optB86b-vdW on r2SCAN geometries gives Ga_Rh in RhSi (rhodium silicide) (Pnma) (element-rich limits at μi = μi(pure element) or where a vacancy formation energy reaches zero, other compounds neglected) (remark: not checked against measurements) a solution energy of Ga under Rh-rich conditions, relative to bulk Ga of 2.24 eV and a solution energy of Ga under Si-rich conditions, relative to bulk Ga of 0.67 eV.
optB86b-vdW on r2SCAN geometries gives Ir_W in W (tungsten) (Im-3m) (remark: not checked against measurements) an Ir defect formation energy (reference: elemental bulk Ir) of 0.76 eV.
r2SCAN+rVV10 on rescaled r2SCAN geometries gives Cl bound to the Ti vacancy in Ti2N (dititanium nitride) (P4_2/mnm) (Cl coordinated by 5 Ti and 4 N, vacancy formation energy included, Cl from HCl releasing H2, removed Ti referenced to elemental Ti) (remark: not checked against measurements) a solution energy without ZPE correction of 3.75 eV and a ΔE_sol (with r2SCAN ZPE correction) of 3.75 eV.
PBEsol on rescaled r2SCAN geometries predicts that the bound vacancy–nitrogen pair in Re (rhenium) (P6_3/mmc) (N coordinated by 5 Re, vacancy formation energy included, N referenced to gas-phase N2) (remark: not checked against measurements) has a solution energy without ZPE correction of 2.45 eV and a ΔE_sol (with r2SCAN ZPE correction) of 2.49 eV.
RPBE on rescaled r2SCAN geometries gives Ar_i in TiAl (titanium aluminide) (P4/mmm) (most stable interstitial site, Ar with 1 Al + 4 Ti neighbours, Al host atoms relaxed away from ideal sites, relative to a free Ar atom) (remark: not checked against measurements; run without spin, though r2SCAN would give the crystal moments) a solution energy without ZPE correction of 8.59 eV and a ΔE_sol (with r2SCAN ZPE correction) of 8.64 eV.
RPBE on rescaled r2SCAN geometries gives B bound to the Si vacancy in ZrSi2 (zirconium disilicide) (Cmcm) (vacancy-trapped B, energetically preferred among inequivalent Si sites, 2 Si nearest neighbours, vacancy creation counted, B source B2H6 with H2 evolved, extracted Si to the pure element) (remark: not checked against measurements) a solution energy without ZPE correction of 0.53 eV and a ΔE_sol (with r2SCAN ZPE correction) of 0.17 eV.
r2SCAN predicts that Ag_V in VN (vanadium nitride) (P-6m2) (remark: not checked against measurements) has a solution energy of Ag relative to bulk Ag and bulk V of 7.05 eV.
RPBE on r2SCAN geometries gives Mn_i in MoP (molybdenum phosphide) (P-6m2) (remark: not checked against measurements) a Mn defect formation energy (reference: elemental bulk Mn) of 3.74 eV.
r2SCAN predicts that Ti_Au in AuAl2 (purple plague) (Fm-3m) (remark: not checked against measurements) has a solution energy of Ti relative to bulk Ti and bulk Au of 3.66 eV.
r2SCAN predicts that Ge on Rh's site in RhAl (Pm-3m) (remark: not checked against measurements) has a solution energy of Ge relative to bulk Ge and bulk Rh of 4.04 eV.
r2SCAN gives Ga_N in Ta2N (ditantalum nitride) (P-31m) (most favorable crystallographically distinct site, rich conditions limited only by the pure elements or spontaneous vacancies, no other intermetallics or compounds included) (remark: not checked against measurements) a solution energy of Ga under Ta-rich conditions, relative to bulk Ga of 3.36 eV and a solution energy of Ga under N-rich conditions, relative to bulk Ga of 6.45 eV.
RPBE on r2SCAN geometries gives Zn_N in NbN (niobium nitride) (P-6m2) (element-rich limits at μi = μi(pure element) or where a vacancy formation energy reaches zero, other compounds neglected) (remark: not checked against measurements) a solution energy of Zn under Nb-rich conditions, relative to bulk Zn of 5.93 eV and a solution energy of Zn under N-rich conditions, relative to bulk Zn of 7.84 eV.
r2SCAN predicts that Mg_i in ZrC (zirconium carbide) (Fm-3m) (remark: not checked against measurements) has a Mg defect formation energy (reference: elemental bulk Mg) of 6.72 eV.
HSE06 on r2SCAN geometries predicts that an extra Ir atom in low-density amorphous SiO2 (charge state +2, EF at midgap, averaged over the lowest-energy site of each cell) (remark: not checked against measurements; the glass is a bond-switching model) has an incorporation energy relative to an isolated Ir atom of 0.69 eV.
PBEsol on r2SCAN geometries gives Ni_C in V2AlC (vanadium aluminum carbide) (P6_3/mmc) (remark: not checked against measurements) a solution energy of Ni relative to bulk Ni and diamond of 4.74 eV.
r2SCAN predicts that C trapped at a vacancy of Ru in RuTi (Pm-3m) (C next to 1 Ru and 4 Ti, including the vacancy's formation, C taken from CH4 with release of H2, removed Ru referred to the pure element) (remark: not checked against measurements) has a solution energy without ZPE correction of 4.69 eV and a heat of solution with zero-point correction of 4.13 eV.
optB86b-vdW on r2SCAN geometries gives Sc_Nb in Nb (niobium) (Im-3m) (remark: not checked against measurements) a Sc defect formation energy (reference: elemental bulk Sc) of 0.56 eV.
r2SCAN predicts that interstitial Be in TiSi2 (Cmcm) (remark: not checked against measurements) has a Be defect formation energy (reference: elemental bulk Be) of 1.67 eV.
r2SCAN+rVV10 on rescaled r2SCAN geometries predicts that S_i in Ru (ruthenium) (P6_3/mmc) (lowest-energy site, S coordinated by 6 Ru, S from H2S with H2 released) (remark: not checked against measurements; the small cell strains the interstitial, raising its energy) has a solution energy without ZPE correction of 4.11 eV and a ΔE_sol (with r2SCAN ZPE correction) of 4.06 eV.
optB86b-vdW on r2SCAN geometries gives Os_Ir in Ir (iridium) (Fm-3m) (remark: not checked against measurements) an Os defect formation energy (reference: elemental bulk Os) of -0.01 eV.
PBEsol on r2SCAN geometries gives Mg on Ta's site in Ta2C (P-3m1) (remark: not checked against measurements) a solution energy of Mg relative to bulk Mg and bulk Ta of 2.51 eV.
r2SCAN+rVV10 predicts that one N2 molecule in amorphous TiSi2O6 (at one cell's lowest site, centred 3.12 Å from the nearest atom of the undisturbed glass, closest contact N to Ti 2.60 Å) (remark: not checked against measurements; a learned potential made the glass; bonds of the glass change) has an insertion energy (from the gas phase, negative when bound) of -0.38 eV and a change in zero-point energy on dissolution of 0.04 eV.
rev-vdW-DF2 on r2SCAN+rVV10 geometries predicts that one He atom in a-GeSe (lowest-energy site in one cell, centered 3.56 Å from the nearest atom of the pristine glass, shortest contact He–Se 3.56 Å) (remark: not checked against measurements; a learned potential made the glass) has an insertion energy (from the gas phase, negative when bound) of -0.04 eV.
PBEsol on r2SCAN geometries gives bismuth at the aluminum position in Ru2Al3 (I4/mmm, No. 139) (the lowest of the inequivalent sites) (remark: not checked against measurements) a solution energy of Bi relative to bulk Bi and bulk Al of 2.68 eV.